- NaCdBr₃ in R3̄: MACE-MPA-0 (machine-learned potential) volume 30.5 Å³ per atom